Simulation summary

1. InF3(01-12), reaction In* + 3 F* + en(g) → In vacancy + InF3(en)(g) (en = ethylenediamine) at a top In atom (originally bonded to 6 F), 1.17 nm² cell: HSE06-D3(BJ)//r²SCAN+rVV10 (remark: not checked against measurements) overall reaction energy per atom removed 2.72 eV
2. aqueous reaction HOOCCOOH + W(O)2(OH)(OW(O)2(OH)) → W(O)2(OH)(OC(O)(C(O)(OH))) + W(O)2(OH)2, 1 M undissociated species in pure water, implicit solvent only: ωB97M-V/C-PCM//B3LYP-D4 (remark: checked against only a few measurements) Gibbs energy of reaction at 25 °C 35.3 kJ/mol
3. aqueous Si-Ge scission with HF as the etching species (SiH2(GeH3)-GeH3 cluster for SiGe), associative pathway, 4 additional explicit waters, etchant concentration 1 mol/L: B3LYP-D4/C-PCM (remark: this method missed its lab check; a structure keeps a stray imaginary mode; ωB97M-V's barriers for Ge and SiGe are far above those from measured etch rates) Gibbs energy rise at 25 °C (between the two points that set ωB97M-V's barrier) 110.7 kJ/mol
4. amorphous indium gallium oxide with an atomic In:Ga ratio of 1:2, 13 O atoms (those within 4 Å of the defect) at an O vacancy holding one H (charge +1; as H on metal; the missing O was bonded to 3 Ga; nearest metals Ga at 1.9 Å, Ga at 1.9 Å, Ga at 2.6 Å, In at 3.2 Å and Ga at 3.3 Å): r2SCAN (remark: not checked against measurements; a learned potential made the glass; without the cell's charged background, about 0.2 eV higher per unit of positive charge) mean initial-state O 1s binding-energy shift (relative to the same atoms without the defect) -0.08 eV
5. zinc blende gallium monophosphide, P on the Ga site, charge -1, spin 1/2, about C3v symmetry, nucleus: P with 3 Ga at 2.32 Å, 3.2 Å from the atom with the most spin: DD-PBE0 on HSE06 geometries net spin on the atom (in its Voronoi cell) 0.025 electrons
6. tetragonal (P42/nmc) Hf0.75Zr0.25O2 with Ge on 3.12% of the cation sites, stress-free, one quasi-random Hf23Zr8GeO64 cell: LDA (remark: the same calculation in r2SCAN+rVV10 missed its lab check) energy relative to the polar Pca21 phase 22.4 meV per formula unit
7. the gas-phase ion-pair formation e⁻ + La(NH2)(OEt)2 → La(NH2)(OEt)⁺ + OEt⁻ + e⁻: ωB97M-V//ωB97X-D3(BJ) (remark: not checked against measurements) thermochemical threshold energy at 0 K 7.84 eV
8. five-coordinate site of ScF3(100), ligand transfer F* + BBr3 → Br* + BFBr2, which hands Br to a top Sc atom (originally bonded to 5 F), 1.62 nm^2 surface supercell: transition-state theory on rev-vdW-DF2//r²SCAN+rVV10 (remark: r2SCAN+rVV10 missed its lab check on barriers; a higher saddle may lie on the way; a lower path may exist; the products lie above the transition state; the saddle covers only a later part of the step) log10 of the rate constant of crossing the barrier in s⁻¹ (from the adsorbed state, 150 °C) 9.5, log10 of the rate constant of crossing the barrier in s⁻¹ (from the adsorbed state, 250 °C) 10.1, log10 of the rate constant of crossing the barrier in s⁻¹ (from the adsorbed state, 350 °C) 10.6
9. NbB2 in P6/mmm, O migration by the interstitial mechanism: r²SCAN+rVV10 on rescaled r²SCAN geometries (remark: not checked against measurements; the real crystal is probably full of vacancies, unlike this ideal one) migration barrier for diffusion within the (001) plane (without zero-point energy) 0.94 eV, migration barrier for diffusion within the (001) plane (with zero-point energy from r2SCAN) 0.90 eV
10. aqueous cleavage of the Si-H bond of Si-H on the dimer of a nine-atom cage cut from Si(100) and capped with H (a cluster model of silicon) by acid hydrolysis with H3O⁺, 3 more waters included explicitly, 1 mol dm⁻³ etchant, proceeds directly with no adduct: ωB97M-V/SMD//B3LYP-D4 (remark: this method missed its lab check; probably too high, as the hydronium must stay beside the bond) electronic energy of the reactant complex relative to the separated reactants -25.1 kJ/mol, electronic energy of the transition state relative to the separated reactants (Si-O forms, Si-H breaks and H transfer) 124.2 kJ/mol, electronic energy of the product complex relative to the separated reactants -38.5 kJ/mol
11. one carbon atom introduced into the amorphous Ta4N structure, avg. across cells: r²SCAN on a learned potential's geometries (remark: a learned potential made the glass) mean hop length along the easiest endless path 1.6 Å
12. decomposition of CoCl2* to CoCl* + Cl* over Co/Si-terminated CoSi(100) in the presence of preadsorbed atomic hydrogen (15.4 atoms/nm²), cell cross-section 1.17 nm^2: RPBE//rev-vdW-DF2 (remark: this method puts whole depositions too far uphill; the program warned about an electronic state) reaction energy (each species adsorbed separately) 0.08 eV
13. gas-phase reaction Ti(NMe2)(OMe)3 → Ti(OMe)3 + NMe2: a collision-limit estimate on CCSD(T)//PBE0-D3(BJ) (remark: not checked against measurements) log10 of an upper bound on the high-pressure rate constant in s⁻¹ (200 °C) -13.3, log10 of an upper bound on the high-pressure rate constant in s⁻¹ (300 °C) -7.5, log10 of an upper bound on the high-pressure rate constant in s⁻¹ (400 °C) -3.4
14. m-phase HfO2(001) on an amorphous SiO2 layer, Hf atom (bonded to 6 O at 1.95 to 2.33 Å; 2.2 Å from the defect's centre; 1.1 Å into the monoclinic HfO2 from the interface) at an O vacancy (charge +1; spin moment 1 μB; 0.8 Å into the monoclinic HfO2 from the interface) in a stack: PBEsol ΔSCF on HSE06 geometries (remark: atoms' shifts narrowly missed their lab check; one small model of the interface; the frozen core made Hf's shifts 21% too large in test molecules) initial-state part of the Hf 4f shift (relative to the same atom without the defect) 0.64 eV
15. (001) facet of monoclinic-phase HfO2, fluorinated to 7.6 bridging F per nm², C atom (bonded to H and 2 C) of intact adsorbed hexafluoroacetylacetone (enol), surface concentration Γ = 0.95 nm⁻²: r²SCAN on r²SCAN+rVV10 geometries (remark: one of several forms of this termination; the surface is metastable, as it has a lower form; at best metastable, as a reacted form is lower) Bader charge of C (ground state) 0.16 e, Bader charge of C (with the core hole, counting its charge) -1.19 e, adsorbate's gain of Bader electrons with the core hole (which overstates the charge transfer) 0.21
16. NbSi2 (niobium disilicide) in P6222, No. 180, dissolved Ni, Δμi ≤ 0 and vacancy E_f ≥ 0 as the only bounds on the rich limits, no limits from other compounds: optB86b-vdW on r²SCAN geometries (remark: the same calculation in r2SCAN missed its lab check) equilibrium activation energy of diffusion by Si vacancies, from its most stable site (Nb-rich) 2.42 eV, equilibrium activation energy of diffusion by Si vacancies, from its most stable site (Si-rich) 3.37 eV